DFT results

* tantalum hemicarbide (P-3m1), chromium impurity atoms dissolved, element-rich limits at μi = μi(pure element) or where a vacancy formation energy reaches zero, other compounds neglected: PBEsol on r2SCAN geometries (remark: the same calculation in r2SCAN missed its lab check) equilibrium activation energy for diffusion by the Ta vacancy mechanism, relative to its most stable site (Ta-rich limit) 8.72 eV, C-rich equilibrium activation enthalpy of diffusion via V_Ta, with its most stable site as the zero of energy 7.72 eV